## Ir2 Pd3 [Immm, #71], +3.6% shear strain between [001] and [100]
GGA-PBEsol results
mean distance to the nearest neighbour: 2.671 Å
shortest distance from Ir to its first shell of neighbours: 2.635 Å
longest distance from Ir to its first shell of neighbours: 2.771 Å

## spinel ZnIn2O4 [Fd-3m, #227], +2.4% uniaxial strain along [001], other dimensions held
GGA-PBE results
mean distance to the nearest neighbour: 2.119 Å
shortest distance from Zn to its first shell of neighbours: 2.080 Å
longest distance from Zn to its first shell of neighbours: 2.080 Å

## Cd2ZrHfO6 [P4/mmm], on the lattice of Cd2ZrTiO6
GGA-PBEsol results
mean distance to the nearest neighbour: 2.146 Å
mean distance from the Hf site to its 6 nearest neighbours: 1.986 Å

## Pb2ZrSnO6 [Amm2], -2.25% biaxial strain in the (100) plane, other dimensions held
GGA-PBEsol results
mean distance to the nearest neighbour: 2.114 Å
shortest distance from O to its first shell of neighbours: 1.972 Å
longest distance from O to its first shell of neighbours: 2.113 Å

## C2 N1 Nb1 Ti2 [I4mm, #107], on the lattice of Ti2VC2N
GGA-PBEsol results
mean distance to the nearest neighbour: 2.066 Å
mean distance from the Nb site to its 6 nearest neighbours: 2.115 Å

## RePt2Ni [P4/mmm], on the lattice of FePt2Ni
GGA-PBEsol results
mean distance to the nearest neighbour: 2.632 Å
mean distance from the Re site to its 12 nearest neighbours: 2.653 Å

## Na2HgI4 [I-4], +2% biaxial strain in the (001) plane, other dimensions held
r²SCAN results
mean distance to the nearest neighbour: 2.919 Å
shortest distance from Na to its first shell of neighbours: 3.084 Å
longest distance from Na to its first shell of neighbours: 3.117 Å

## LiMo3S6 [P-3m1], on the lattice of LiMo3Se6
PBE+D3(BJ) results
mean distance to the nearest neighbour: 2.449 Å
mean distance from the S site to its first shell of neighbours: 2.460 Å